First-principles data

We ran transition-state theory on r2SCAN+rVV10 on the reaction HfI4 → HfI3* + I* at a full inhibitor layer of acetic acid (bound by AcOH → C2H3O2* + ½ H2; 7.6 per nm²), less one molecule per cell, on bare ruthenium(0001) (1.57 nm² surface unit cell, gas-phase pressure of 10 Pa) (remark: not checked against measurements; from a constrained structure, not a true saddle; the top may be a constrained point on the way into the layer; with estimated vibrations) and found that its log10 of the net rate per site in s⁻¹, ignoring competing reactions (150 °C) is -1.8, its log10 of the net rate per site in s⁻¹, ignoring competing reactions (250 °C) is -1.6 and its log10 of the net rate per site in s⁻¹, ignoring competing reactions (350 °C) is -1.4.